First-principles data

According to DFT (r2SCAN), the (11-22) face of Zr5Al4 (P63/mcm) has a surface energy per unit area of 1.74 J m⁻².
At the r2SCAN+rVV10 level, the (0001) surface of BaSn2N2 (P-3m1) shows a surface energy per unit area of 0.20 J m⁻².